Computed values

| crystal | space group | system | functional | work function Φ [eV] |
|---|---|---|---|---|
| HfCoGe₂ | P4/nmm | (101)-oriented surface, 10.4 Å film | LDA | 4.97 |
| Sc₄SiSe₃ | I4/mmm | (100)-oriented surface, 10.8 Å film | r2SCAN | 3.23 |
| NbVB | I4/mmm | (100)-oriented surface, 4.9 Å film | HSE06 | 4.02 |
| Sr₂CuO₂ClI | I4mm | (100)-oriented surface, 7.9 Å film | BEEF-vdW | 4.67 |
| In₂GaSb₃ | C2/m | (110)-oriented surface, 8.6 Å film | PBEsol | 4.41 |
| BaAuGe2 | Cmcm | (100) surface, 11.8 Å film | TM | 3.39 |
| NiSn | - | (11-20) film, about 14 Å thick, with Sb for the outermost Sn | LDA | 4.82 |
| Pt₂GeSi₂ | P2₁/m | (100)-oriented surface, 11.9 Å film | r2SCAN | 4.72 |
| HfIrSn | - | (110) film, about 9 Å thick | BEEF-vdW | 4.25 |
| NiCu4Al5 | P4/mmm | (101) surface, 11.6 Å film | LDA | 4.62 |
| Hf₅Co₄Pd | P4/mmm | (110)-oriented surface, 8.8 Å film | HSE06 | 4.02 |
| Nb₂WTiO₈ | Cmmm | (010)-oriented surface, 6.9 Å film | r²SCAN+rVV10 | 4.10 |